Calculated properties

We ran r²SCAN on the (100) surface of KMgBi in P4/nmm (4.9 Å film) and found that its ionization potential (IP) is 3.09 eV.

When Ba4OS3 in Pm-3m, No. 221 is calculated with GGA-PBEsol, the V/N is 29.5 Å³/atom.

When Co3Ir in Pm-3m, No. 221 is calculated with r²SCAN (remark: doubtful: it includes the strain energy of another functional's geometry), the ΔEf is 0.06 eV/atom.

When Al2CuMg in Cmcm, No. 63 is calculated with GGA-PBEsol, the electronic density of states near the Fermi level (within about 0.4 eV) is 0.271 states/eV per atom.

We ran GGA-PBE on CHfN2Zr2 in Cmcm, No. 63 (remark: doubtful) and found that its electronic density of states near the Fermi level (within about 0.4 eV) is 0.247 states/eV per atom.

We ran GGA-PBE on a neutral missing Zr atom in a sheet of zirconium pentatelluride (ZrTe5) (36-atom cell, Zr-rich) and found that its defect formation energy is 4.64 eV.

When a (11-20) film of CoPt (about 8 Å thick ({110} on the underlying cubic axes), with Ir for the outermost Co) is calculated with GGA-PBE, the magnetic moment is 0.91 Bohr magnetons per atom.

We ran PBE+D3(BJ) on Br at a substitutional site in trigonal tellurium (1 in 27) (remark: doubtful) and found that its unit-cell edge length c is 6.048 angstrom.

When a neutral Te vacancy in Zn3TeO6 in R3 (40-atom cell) is calculated with r²SCAN, the net magnetic moment of the simulation cell (spin only) is 6 μ_B.

When the (11-20) BaFNSr surface in R3m, No. 160 (5.8 Å film) is calculated with GGA-PBE, the surface energy σ is 0.78 J m⁻².

When a neutral Pt vacancy in PtCuAl3 in P3m1 (30-atom cell, from the pure elements) is calculated with GGA-PBE, the defect formation energy is 3.04 eV.

We ran r²SCAN on the (110) AlNiRuTi surface in P4mm, No. 99 (4.3 Å film) and found that its electronic density of states near the Fermi level (within about 0.2 eV) is 0.705 states/eV per atom.